Computed values

aniline adsorbed on hydroxylated wurtzite ZnO(10-10), with 3.0 terminal OH, 3.0 bridging OH and 3.0 H2O per nm², intact molecule, surface coverage 0.75 nm^-2 / HSE06-D3//r²SCAN+rVV10 (remark: not checked against measurements) / adsorption energy (negative if bound): -0.90 eV
Si-doped InGaZnO₄ (R3m, 25% of Ga sites substituted, 3.1×10²¹ cm⁻³), Ga and Zn on separate crystal planes, periodically arranged neutral dopants, cell fixed to the undoped r2SCAN one, spin-orbit interaction omitted / TASK on r²SCAN geometries (remark: the same calculation in HSE06 missed its lab check) / rise of the absorption edge (undoped host with as many electrons in rigid bands): 1.906 eV / optical effective mass (undoped host with as many electrons in rigid bands): 0.655 m_e / unscreened plasma energy (undoped host with as many electrons in rigid bands): 2.54 eV
gas-phase dissociative electron attachment e⁻ + BMe2(OH) → BMe(OH) + CH3⁻ / B2GP-PLYP-D3(BJ)//ωB97X-D3(BJ) (remark: not checked against measurements) / thermochemical threshold energy at 0 K: 4.36 eV
an isolated pair of neutral C and Ba atoms, lowest electronic state found, spin-unrestricted / scalar-relativistic PBE0 (remark: unlike r2SCAN's) / net number of unpaired spins (0.25 Å apart): 0.00
t-HfO₂:Cd (P42/nmc) with 6.25% Cd on the cation sublattice and 3.12% charge-compensating V_O on the O sublattice, stress-free, Hf₃₀Cd₂O₆₂ SQS supercell, one configuration / r²SCAN+rVV10 (remark: the tetragonal cell is distorted, and is tetragonal only on average) / mean Bader charge of Cd: 1.36 e / mean Bader charge of Hf: 2.73 e / mean Bader charge of O: -1.36 e
interstitial O₂ molecule in a-InZnO with In:Zn = 2:1, charge -1, as a superoxide ion, with O bonded to In at 2.36 Å, and O bonded to In at 2.33 Å, In at 2.38 Å / DFT-r2SCAN (remark: a learned potential made the glass) / O-O bond length: 1.322 Å / highest harmonic wavenumber of the defect's atoms, with the host held: 1166 cm-1 / mean Bader charge of that O: -0.39 e
Si in place of one Rh atom 0.8 Å below the Si-terminated MnP-type RhSi(011) surface, b < a < c setting / BEEF-vdW on rescaled rev-vdW-DF2 geometries (remark: the same calculation in rev-vdW-DF2 missed its lab check on pure metals; metastable, as a structure with a displaced host atom lies lower) / substitution energy (Si taken from solid Si, Rh returned to solid Rh): 2.02 eV
gas-phase dissociative electron attachment e⁻ + CH2NHMe → CH2=NH + CH3⁻, parent molecule: methylaminomethyl radical / CCSD(T)//ωB97X-D3(BJ) (remark: not checked against measurements) / thermochemical threshold energy at 0 K: 0.71 eV
bare β-Ga₂O₃(010), reaction Hf(NMe2)4 → Hf(NMe2)3* + NMe2* (dissociative adsorption), surface cell area 1.37 nm² / rev-vdW-DF2//r²SCAN+rVV10 (remark: r2SCAN+rVV10 missed its lab check on barriers; a lower path may exist; the saddle may be that of another motion) / activation barrier (from the adsorbed state): 0.28 eV / transition-state energy (relative to the separated reactants): -4.04 eV / reverse barrier: 1.77 eV
gas-phase dissociative ionization e⁻ + TiF4(PMe3) → TiF3(PMe3) + F⁺ + 2 e⁻ / B2GP-PLYP-D3(BJ)//ωB97X-D3(BJ) (remark: not checked against measurements) / thermochemical threshold energy at 0 K: 22.70 eV
gas-phase fragmentation [CF₃COOH]⁺ → [CF₃CO]⁺ + OH, parent molecule: trifluoroacetic acid / ωB97M-V//ωB97X-D3(BJ) (remark: not checked against measurements) / dissociation energy at 0 K: 1.82 eV
monoclinic HfO2 [P21/c], Re on Hf's site, net spin 3 μB at charge 0 and 2 μB at charge -1 / DFT-r2SCAN (remark: this method missed its lab check) / transition level above valence band (0/-1): 3.93 eV / transition level below conduction band (0/-1): 0.66 eV
Si(100)-(2×1), with one H on each dimer atom, C atom (in CH3Zn; bonded to 3 H and Zn) of reacted ZnMe2 (split into CH3Zn (on Si) and CH3 (on Si)), coverage 0.85 per nm² / r²SCAN+rVV10 (remark: other products may be lower) / bond length C-H: 1.09 Å / bond length C-Zn: 1.93 Å / height above the adsorbate-free surface's top heavy atom: 4.2 Å
InNi₂Y₂ [Cmmm, no. 65], r2SCAN-relaxed structure, c < a < b / HSE06 + Boltzmann transport with a constant relaxation time (remark: the same calculation in r2SCAN missed its lab check on Hall coefficients for a constant mean free path; a component's sign depends on the scattering that is assumed; so anisotropic that a polycrystal's value can lie far from the mean) / ordinary weak-field Hall coefficient at 295 K (negative if electron-like) (field along a): -3.21 ×10⁻¹⁰ m³/C / ordinary weak-field Hall coefficient at 295 K (negative if electron-like) (field along b): -0.650 ×10⁻¹⁰ m³/C / ordinary weak-field Hall coefficient at 295 K (negative if electron-like) (field along c): -1.49 ×10⁻¹⁰ m³/C / ordinary weak-field Hall coefficient at 295 K (negative if electron-like) (averaged over directions): -1.78 ×10⁻¹⁰ m³/C
first intermediate in the aqueous cleavage of the Si-N bond of Si(NHSiH3)(OSiH3)(OH)-NHSiH3 (a cluster model of silicon oxynitride) by F⁻, 3 further explicit waters, etchant at 1 mol/L, associative path; at this point: adduct / ωB97M-V/SMD//B3LYP-D4 / Si-N Wiberg bond order (bond to the leaving group): 0.73 / intrinsic atomic orbital charge on the central Si: 1.81 e / intrinsic atomic orbital charge on the leaving N: -1.18 e / Si-F Wiberg bond order (new bond): 0.43
tetragonal P42/nmc ZrO₂ with La and Ta substituting 6.25% and 6.25% of the cations, respectively, epitaxial constraint: polar phase (001), biaxial strain +2%, orientation of lowest energy for this phase, 1 SQS, Zr₂₈La₂Ta₂O₆₄ / r²SCAN+rVV10 (remark: the tetragonal cell is distorted, and is tetragonal only on average) / density: 6.153 g/cm³ / effective polar phonon frequency: 194 cm-1